formula	symmetry	system	functional	result
CGeSn6	P3m1	-	GFN1-xTB (tight binding)	atomic volume 26.6 Å3/atom
Mo3Se6TaTe2	P2/m	-	r²SCAN+rVV10	mean bond length between the Mo site and its 6 nearest neighbours 2.575 Å
MgCd4Te5	I-4m2	-	DFT-PBEsol	elastic stiffness coefficient c13 34.83 GPa; elastic stiffness coefficient c33 50.28 GPa; elastic stiffness coefficient c44 18.67 GPa; VRH Poisson's ratio 0.350; polycrystalline longitudinal sound velocity 3.281 km s⁻¹; polycrystalline shear wave velocity 1.576 km s⁻¹
ordered Mg0.75Zn0.25O	Pmm2	under 12 GPa pressure	DFT-HSE06	calculated E_g^dir 4.979 eV
Ge2In2STe4	P-3m1	-	r²SCAN+rVV10	formation energy -0.23 eV/atom
RuSbS	P21/c	-	DFT (LDA)	atomic volume 17.7 Å3/atom
HfPtGa2	Cmcm	-	rev-vdW-DF2	DOS within ~0.4 eV of E_F 0.363 states/eV per atom
LiO6RuSb2	R3	-	rVV10	DOS within ~0.2 eV of E_F 0.512 states/eV per atom
Mn6InGaC2	Fm-3m	+2% uniaxial strain along [001]	DFT (LDA)	DOS within ~0.2 eV of E_F 1.215 states/eV per atom; spin polarisation near the Fermi level -38.21 %; highest spin moment of any atom 2.508 Bohr magnetons
LiSe2Y	R-3m	-	DFT-r2SCAN	calculated E_g^dir 3.149 eV
IF3 (iodine trifluoride)	Cmc21	under 2 GPa pressure	rVV10	calculated E_g^dir 1.110 eV
AlF6Sc	R-3	-	DFT-PBEsol	mean electronic dielectric constant ε_∞ 2.095; static refractive index n(0) averaged over directions 1.447; linear birefringence (e-ray index minus o-ray index) 0.000